TM run on hexagonal ScTa2Zn6 [P6/mmm] finished: formation energy = -0.10 eV/atom
PBEsol run on tetragonal KBiF4 [I41/amd] finished: formation energy = -2.59 eV/atom
PET-OMat-S (machine-learned potential) run on rhombohedral In3Al4P4Sb3 [R3m] finished: formation energy = -0.21 eV/atom
vdW-DF-cx run on rhombohedral Pb2Zn3Se3Te2 [R3m] finished: formation energy = -0.32 eV/atom
HSE06 run on monoclinic Hg4SSe3 [Cm] finished: formation energy = -0.29 eV/atom
HSE06 run on SrMgAu2 [P4/mmm] finished: formation energy = -0.57 eV/atom
PBEsol+D3 run on rhombohedral In2GaAlN4 [R3m] finished: formation energy = -0.62 eV/atom
r2SCAN run on orthorhombic NbMo2In9 [Fmmm] finished: formation energy = 0.14 eV/atom
vdW-DF2 run on tetragonal Ti2HfZn [I4/mmm] finished: formation energy = -0.04 eV/atom
RPA@r2SCAN run on NiAs-type vanadium monophosphide, started as NiAs type finished: formation energy = -0.84 eV/atom; vs experiment: formation enthalpy = -255.2 kJ/mol (298 K, relative to red phosphorus)
SevenNet-0 (machine-learned potential) run on monoclinic BaAg2SiS3Se [Cm] finished: formation energy = -0.89 eV/atom
PBEsol run on orthorhombic HfMoGa [Imma] finished: formation energy = -0.36 eV/atom